Compound & Case & Method & Remark & W 4f7/2 core-level binding energy relative to EF (calibrated against one experimental peak) [eV] & EB(W 4f7/2) − EB(substrate W 4f7/2) [eV] \\
\hline
bare W(110) & surface W atom (bonded to H and 10 W, and to C of the adsorbate; level with the adsorbate-free surface's top heavy atom) beside the adsorbed product of the step AlMe3 → AlMe2* + Me*, coverage 0.88 per nm² & PBEsol ΔSCF on r2SCAN+rVV10 geometries & its lab check passed, but had no case like this; the product may have lower forms & 31.23 & -0.16 \\